Task: estimate the rev-vdW-DF2//r2SCAN+rVV10 result for amorphous Al2O3 with 7.2 F per nm², with adsorbed WF6 (coverage 0.90 × 10¹⁴ cm⁻², molecular state) (remark: not checked against measurements; one small patch, and a learned potential made the glass; the surface is metastable, as it has a lower form; a bond of the surface opens).
Answer: adsorption energy E_ads (negative = exothermic) -1.59 eV

Q: What does rev-vdW-DF2//r2SCAN+rVV10 give for CpH adsorbed on α-cristobalite SiO2(101) with 4.9 single silanols per nm² (coverage 0.61 × 10¹⁴ cm⁻², molecular state) (remark: the same calculation in r2SCAN+rVV10 missed its lab check)?
A: The adsorption energy E_ads (negative = exothermic) is -0.49 eV.

Task: estimate the r2SCAN+rVV10 result for Ta(NMe2)5 adsorbed on Si(110), with one H on each top Si atom (coverage 0.80 × 10¹⁴ cm⁻², molecular state) (remark: not checked against measurements).
Answer: adsorption energy E_ads (negative = exothermic) -0.65 eV

Task: estimate the RPA@PBEsol//r2SCAN+rVV10 result for Mo(CO)6 adsorbed on hydroxylated monoclinic HfO2(-111), with 2.3 terminal OH, 2.3 bridging OH and 2.3 H2O per nm² (coverage 0.76 per nm², intact) (remark: not checked against measurements).
Answer: adsorption energy E_ads (negative = exothermic) -0.51 eV